DFT results

DFT-PBEsol run on orthorhombic Fe4CoPt3B4 (Amm2, No. 38) finished: average volume per atom = 10.1 Å3/atom
hybrid DFT (HSE06) run on trigonal Nb3TiC2Ge2 (P3m1, No. 156) finished: average volume per atom = 13.9 Å3/atom